## gaseous InCl(NSi2H6), name: chloro(disilylamido)indium
ωB97M-V//ωB97X-D3(BJ) results
remark: not checked against measurements
AEA: 3.27 eV

## the gas-phase ion-pair formation e⁻ + PH2Ph → PH2⁻ + Ph⁺ + e⁻
B2GP-PLYP-D3(BJ)//ωB97X-D3(BJ) results
remark: not checked against measurements
0 K thermochemical threshold energy: 10.55 eV

## flake-C10 adsorbed on Mo(321), flake-C10: two fused rings of six bare carbon atoms
optB88-vdW//rev-vdW-DF2 results
remark: the same calculation in rev-vdW-DF2 missed its lab check
reaction energy of formation from gaseous CH₄ and gaseous H₂: 13.48 eV

## amorphous indium gallium zinc oxide with an atomic ratio of In:Ga:Zn = 1:3:2, Ga atom (bonded to 4 O; 2.73 Å from the defect) at interstitial H (charge -1; as a hydroxyl; nearest metals Zn at 2.6 Å, Ga at 2.6 Å, Ga at 2.7 Å, In at 3.3 Å and In at 3.3 Å)
LAK on r2SCAN geometries results
remark: such values missed their lab check; a learned potential made the glass; metals trap two of the electrons, and in HSE06 such forms are almost never as stable as charge +1; the sign means little, as η is near 1
quadrupole interaction constant C_Q of the ⁷¹Ga nucleus: 18.5 MHz